According to optB86b-vdW on r2SCAN geometries, Ir in solid solution in Ru<sub>2</sub>Al<sub>3</sub> (I4/mmm) (rich limits from the elemental reference phases or the onset of spontaneous vacancy formation, neglecting secondary compound phases) (remark: the same calculation in r2SCAN missed its lab check; this route is in doubt) has an equilibrium activation energy Q for diffusion via Al vacancies in the Ru-rich limit, measured from its lowest-energy site of 3.93 eV and an equilibrium E<sub>a</sub> for Al-vacancy-assisted diffusion from the ground-state site, Al-rich of 7.83 eV.